We ran dielectric-dependent range-separated hybrid r²SCAN on W_S in free-standing monolayer 2H-MoS2 (remark: such values missed their lab check) and found that its (0/-) CTL above the VBM is 2.23 eV, its (0/-) CTL below the CBM is 0.52 eV and its vacuum-aligned ε(0/-1) is -4.43 eV.

We ran DFT-HSE06 on Na on Mg's site next to a vacancy of O in MgO (Fm-3m) (in its lowest form at each charge) (remark: not checked against measurements) and found that its (0/-) CTL above the VBM is 4.43 eV, its pressure coefficient of the (0/-1) charge transition level with respect to the valence band edge is 10 meV/GPa and its pressure coefficient of the (0/-1) transition level relative to the conduction band, as depth below the CBM is 55 meV/GPa.

As measured, Si (Fd-3m) has a defect level below the conduction band of 0.35 eV (for Re, donor, interstitial, DLTS) and a defect level below the conduction band of 0.35 eV (for Re, donor, probably interstitial). When interstitial Re in diamond cubic Si (Fd-3m) (net spin 0 μB at charge +1 and 1 μB at charge 0) is calculated with DD-r²SCAN, the (+/0) CTL above the VBM is 0.71 eV and the (+/0) CTL below the CBM is 0.44 eV.

We ran r²SCAN+rVV10 on r²SCAN geometries on In interstitial in carbon-doped oxide (SiCOH) with CH3:Si = 2:3 (mean over cells' lowest sites) (remark: not checked against measurements; the glass is a bond-switching model) and found that its (+/0) CTL above the VBM is 4.51 eV.

When As at an interstitial site in monoclinic hafnium(IV) oxide is calculated with DFT-HSE06 (remark: a lower state may be missing; the host's gap may be too narrow; this method missed its lab check), the (3+/+) CTL above the VBM is 3.02 eV, the (3+/+) CTL below the CBM is 2.67 eV, the (+/-) CTL above the VBM is 4.18 eV, the (+/-) CTL below the CBM is 1.51 eV, the (-/3-) CTL above the VBM is 4.40 eV and the (-/3-) CTL below the CBM is 1.28 eV.

When C-site Sc in 3C-carborundum (F-43m) is calculated with G0W0 from r²SCAN + r²SCAN relaxation energies (remark: less sure for a partly filled d or f shell; an unsure finite-size correction; not converged with the cell's size; not checked against measurements), the (3+/2+) CTL above the VBM is 0.88 eV.

We ran HISS on Ga-site K in gallium mononitride (net spin 1 μB at charge -1 and 0 μB at charge -2) (remark: this method missed its lab check) and found that its (-/2-) CTL above the VBM is 2.01 eV and its (-/2-) CTL below the CBM is 2.05 eV.

When W adatom on a freestanding 2H-MoTe2 monolayer is calculated with dielectric-dependent range-separated hybrid r²SCAN (remark: the defect holds the carrier little better than the perfect sheet does; the same atoms are lower as another defect; a charge is only barely stable; such values missed their lab check), the (0/-) CTL above the VBM is 1.79 eV, the (0/-) CTL below the CBM is 0.12 eV and the vacuum-aligned ε(0/-1) is -3.61 eV.

In experiments on Ge (Fd-3m), the defect level below the conduction band is 0.0125 eV (for Bi, donor, ground state). We ran HSE06 + a hydrogenic model with r²SCAN's band mass on Bi on Ge's site in diamond-cubic Ge (Fd-3m) (remark: an unsure finite-size correction; spin-orbit coupling matters here, and is left out; too shallow, from the light mass at Γ; this method missed its lab check) and found that its (+/0) CTL above the VBM is 0.76 eV and its (+/0) CTL below the CBM is 0.00 eV.

We ran r²SCAN+rVV10 on adsorbed Ti atom (Ti_ad) on free-standing monolayer 1T-SnSe2 (remark: a shallow level, mostly set by the cell's size; depends on the cell's size; the same atoms are lower as another defect; such values missed their lab check) and found that its (+/0) CTL above the VBM is 0.68 eV, its (+/0) CTL below the CBM is 0.42 eV and its vacuum-aligned ε(+1/0) is -5.66 eV.

When a Ge interstitial in zinc-blende SiGe (F-43m) (an ordered alloy, net spin 1 μB at charge +1 and 0 μB at charge 0, in a metastable form at charge +1) is calculated with DFT-r2SCAN (remark: one charge is never the lowest (negative U); the same atoms are lower as another defect; one charge would lose its carrier to a band; this method missed its lab check), the (+/0) CTL above the VBM is -0.02 eV and the (+/0) CTL below the CBM is 0.79 eV.

We ran r²SCAN+rVV10 on a pair of adjacent Se vacancies in the same plane of a freestanding puckered GeSe monolayer (remark: the same atoms are lower as another defect; such values missed their lab check) and found that its (+/0) CTL above the VBM is 0.02 eV, its (+/0) CTL below the CBM is 1.59 eV, its vacuum-aligned ε(+1/0) is -4.97 eV, its (0/-) CTL above the VBM is 1.25 eV, its (0/-) CTL below the CBM is 0.36 eV and its vacuum-aligned ε(0/-1) is -3.74 eV.